1. InGaZnO4 in the amorphous phase, O atom (bonded to 2 In, 1 Ga and 1 Zn; 2.91 Å from the defect) at an O vacancy (charge 0; the missing O was bonded to 1 In, 1 Ga and 1 Zn; nearest metals Zn at 1.6 Å, Ga at 1.9 Å, In at 1.9 Å, Ga at 2.6 Å and Ga at 3.0 Å): LAK on r2SCAN geometries (remark: such values missed their lab check; a learned potential made the glass) quadrupole coupling C_Q of ¹⁷O -1.30 MHz